DFT results

EAM (force field) predicts that Mg8Ni5PdCu2 (P2/m) has an average volume per atom of 17.1 Å^3/atom.

BLYP predicts that La3In2Ga2 (C2/m) (remark: doubtful: it includes the strain energy of another functional's geometry) has an E_f of -0.51 eV atom⁻¹.